Simulation summary

With optB88-vdW//rev-vdW-DF2, we obtain for adsorbed NH₂ on Ir(111) bearing 1.9 preadsorbed 1,1,1,5,5,5-hexafluoroacetylacetonate (hfac) groups per nm² (1.61 nm² cell, hfac: hexafluoroacetylacetonate) (remark: the same calculation in rev-vdW-DF2 missed its lab check on clean surfaces; the layer rearranges into a higher form than its reference, and a lower one may exist) a formation energy (against NH3(g) and H2(g)) of -0.55 eV.